DFT results

| compound | space group | system | method | remark | surface formation energy [J/m^2] |
|---|---|---|---|---|---|
| (210)-oriented Cu2Se2SiTe2Zn surface | C2, monoclinic | - | r2SCAN+rVV10 | - | 0.55 |
| cadmium hexafluorozirconate (CdZrF6) | R-3, rhombohedral | (10-11) face | r2SCAN+rVV10 | - | 0.56 |
| (010)-oriented Hf3NTi surface | C2/m, monoclinic | - | DFT (r2SCAN) | - | 1.83 |
| (210)-oriented AsNb3 surface | P4_2/n, tetragonal | - | DFT (r2SCAN) | perhaps lowered by a distortion | 2.05 |
| (100)-oriented InPd2Sr2 surface | C2/c, monoclinic | - | DFT (r2SCAN) | - | 0.72 |
| (201)-oriented AlCsTe2 surface | I4/mcm, tetragonal | - | r2SCAN+rVV10 | - | 0.33 |
| Ba5Pd3 | C2/m | (150) surface | DFT (r2SCAN) | perhaps lowered by a distortion | 0.42 |
| (312)-oriented Nb3Sc2Si3 surface | Cmcm, orthorhombic | - | DFT (r2SCAN) | - | 2.01 |
| (010)-oriented AuCa2N surface | Cmcm, orthorhombic | - | DFT (r2SCAN) | - | 0.64 |
| (30-31)-oriented Ge3LaV surface | P6_3/mmc, hexagonal | - | r2SCAN+rVV10 | - | 1.49 |
| (011)-oriented Ge2NbTh surface | Pnma, orthorhombic | - | r2SCAN+rVV10 | - | 1.66 |
| (11-26)-oriented AsCuGeTe surface | R3m, rhombohedral | - | RPBE | - | 0.24 |